Simulation summary

[DD-RSH-CAM] galena (PbS), Sc at the Pb position: nearest-neighbour Sc–S distance, charge state +1 = 2.61 angstrom, off-center distance of the Sc dopant, charge state +1 = 0.00 angstrom